We ran r2SCAN meta-GGA on RuCo<sub>2</sub>Hf<sub>3</sub> (P4/mmm) and found that its partial DOS of Hf 5d states at E<sub>F</sub> per eV and Hf atom is 0.40, its partial DOS of Co 3d states at E<sub>F</sub> per eV and Co atom is 0.14 and its partial DOS of Ru 4d states at E<sub>F</sub> per eV and Ru atom is 0.20. We ran r²SCAN+rVV10 on Ga2SBr2 (P21/m) and found that its E<sub>f</sub> is -0.72 eV/atom. We ran r2SCAN meta-GGA on BaMg2Zn (Cmcm) and found that its E<sub>f</sub> is -0.14 eV/atom. When Zn<sub>2</sub>IrZr (Pmmn) is calculated with r2SCAN meta-GGA, the partial DOS of Zr 4d states at E<sub>F</sub> per eV and Zr atom is 0.69, the partial DOS of Ir 5d states at E<sub>F</sub> per eV and Ir atom is 0.34 and the partial DOS of Zn 3d states at E<sub>F</sub> per eV and Zn atom is 0.010.